Calculated properties

Calculations on a neutral Te atom on Ge's site in H-covered Ge(111) (1.25 nm² cell) with r2SCAN+rVV10 (remark: this method missed its lab check; includes a rearrangement of the surface) yield a ΔE_seg from layer 8 to layer 2 (negative values favour segregation) of -0.96 eV and an energy of the substituent in layer 3 relative to layer 8 (negative if favourable) of -0.86 eV.
Calculations on a Zn atom (neighbours O at 1.89, 1.96 and 2.02 Å; H at 1.68 Å; nearest metal Zn at 2.73 Å; 1.68 Å from the defect) at an O vacancy holding one H (charge +1; as H on metal; the missing O was bonded to 1 In and 3 Zn; nearest metals Zn at 1.7 Å, In at 1.9 Å, Zn at 2.2 Å, Zn at 2.7 Å and In at 3.3 Å) in a-In-Zn-O (cation ratio In:Zn = 1:2) with r2SCAN ΔSCF (remark: not checked against measurements; a learned potential made the glass; without the cell's charged background, about 0.2 eV higher per unit of positive charge) yield a Zn 2p chemical shift in binding energy, referenced to the average of all Zn sites in the defect-free film of 0.64 eV.
With HSE06 at r2SCAN's lattice, we obtain for a complex of a carbon-for-oxygen substitution and a tin-for-indium substitution in c-In2O3 (charge 0, C1 symmetry, local vibrational mode: the only one) (remark: its lab check passed, but had no case like this) a harmonic frequency ω of 746 cm⁻¹.
Calculations on the removal of one surface atom as GaH3(g) on H/GaAs(110) with 13.3 H atoms nm⁻² adsorbed on the originally clean surface (1.35 nm² cell) with HSE06//r2SCAN+rVV10 (remark: not checked against measurements; a rebuilt layer, which a real surface needn't reach; an upper bound) yield a lowest removal energy found among the sites, with any ligands supplied by the surface of 2.11 eV.
Calculations on Sb_3 on unpassivated Ge(100) p(2×2) (buckled-dimer reconstruction) (lowest form found, unreacted with the surface) with r2SCAN+rVV10 (remark: this method missed its lab check; may include a change of the surface itself; the intact adatom is only metastable) yield a per-atom dissociation energy of the supported cluster into isolated adatoms of 0.40 eV and an adatom detachment energy (one atom, final state an isolated adatom) of -0.04 eV.
With r2SCAN+rVV10, we obtain for the etch step (*Si)2SiF2 + F2(g) → (*Si)SiF3 + *SiF (F2 breaking the Si-Si back bond; once the site has reacted with 1 F2) on Si0.5Ge0.5(100)-(2×1), with one F on each dimer atom (at the Si that starts bonded to F at 1.59, F at 1.59, Si at 2.33 and Si at 2.34 Å, whose 2.34 Å bond breaks, 1.22 nm² cell) (remark: one random arrangement of the alloy) a ZPE correction to E_ads (before reaction) of 0.03 eV and a ZPE correction to the reaction energy (separated reactants → product) of 0.09 eV.
With binary-encounter-Bethe (BEB) theory on G0W0 levels//ωB97X-D3(BJ), we obtain for gaseous TiPh(OMe)3 (name: trimethoxo(phenyl)titanium) (remark: not checked against measurements) a total electron impact ionisation cross-section at 70 eV of 33.3 Å², a total electron impact ionisation cross-section at 100 eV of 32.6 Å², a total electron impact ionisation cross-section at 200 eV of 26.3 Å², a total electron impact ionisation cross-section at 500 eV of 15.6 Å² and a total electron impact ionisation cross-section at 1000 eV of 9.51 Å².
Calculations on one Mg atom on free-standing monolayer 1H-MoTe2 with O in place of one Te of the upper face (where it lands from above, in a periodic sheet of 63 atoms) with r2SCAN+rVV10 yield a top filled electronic level, measured from the vacuum level on the side where the atom sits of -4.40 eV and a lowest unoccupied level relative to vacuum on the atom side of -3.96 eV.
Calculations on SiH2Cl2 on the Si-terminated PtSi(011) surface (axes b < a < c) with a precoverage of 15.8 Si per nm² (1.58 nm² cell) with optB88-vdW//rev-vdW-DF2 (remark: the same calculation in rev-vdW-DF2 missed its lab check on clean surfaces; the search may have missed a lower arrangement of the layer) yield an adsorption energy ΔE_ads (exothermic negative) of -0.51 eV and a change in adsorption energy relative to the clean surface (positive = weaker binding) of -0.05 eV.
Calculations on a complex of a phosphorus-on-indium antisite and a phosphorus-on-indium antisite in InP (charge -1, spin 1/2, about C1 symmetry, nucleus: In with 4 P at 2.55 to 2.58 Å, 4.41 Å from the atom with the most spin) with DFT-HSE06 (remark: this charge is never the stable one) yield a spin density integrated over the atom's Voronoi cell of 0.028 electrons, a s-projected spin magnetization within the atom's PAW sphere of 0.004 electrons, a l = 1 component of the spin population in the atom's PAW sphere of 0.010 electrons and a d-orbital spin population in the atom's PAW sphere of 0.004 electrons.
Calculations on HfO2 in the centrosymmetric orthorhombic Pbcn structure with yttrium substituting for 6.25% of the cations and hydrogen for 3.12% of the anions (stress-free, one quasi-random Hf30Y2O62H2 cell) with r2SCAN+rVV10 yield a V/N_cation of 36.46 Å^3.
Calculations on the gas-phase abstraction reaction of SiH(CH3)3 with CF3 to give SiH(CH2)(CH3)2 and CHF3 with PW6B95-D3(BJ)//ωB97X-D3(BJ) yield a molar reaction enthalpy ΔrH at T = 298 K of -14.1 kJ/mol.